La$_{5}$YGe$_{4}$ (C2/m); r2SCAN; E$_{f}$ -0.88 eV/atom
Mn$_{2}$Au$_{2}$Te (Cmcm); r2SCAN+rVV10; E$_{f}$ -0.18 eV/atom